First-principles data

CoNiGe2 (Pmn21), (010) surface, 15.9 Å film by PBEsol → D(E) averaged from about 0.2 eV below to about 0.2 eV above E<sub>F</sub> 0.659 states/eV per atom
Ba<sub>2</sub>Ag<sub>3</sub>In<sub>6</sub> (P-62m, #189), (10-10)-oriented surface, thickness t = 7.4 Å by HISS (remark: doubtful) → D(E) averaged from about 0.2 eV below to about 0.2 eV above E<sub>F</sub> 0.235 states/eV per atom
Sc3Ga4Ge2 (P-62m), (10-10) surface, 5.9 Å film by PBEsol → D(E) averaged from about 0.2 eV below to about 0.2 eV above E<sub>F</sub> 0.501 states/eV per atom
LaIr4B4 (P42/n), (001) surface, 7.9 Å film by r2SCAN → D(E) averaged from about 0.2 eV below to about 0.2 eV above E<sub>F</sub> 0.384 states/eV per atom